DFT results

Crystal; Space group; Functional; Result
Ba2BiInS5; Cmc21; r2SCAN meta-GGA; high-frequency dielectric constant ε∞ 6.25
kagome-staircase nickel orthovanadate (131) surface; -; r²SCAN+U; surface energy σ 1.12 J/m2